Computed values

YTaIBr7 (#1); SevenNet-l3i5+D3(BJ) (machine-learned potential) (remark: without LO-TO splitting); highest zone-center phonon frequency 253 cm-1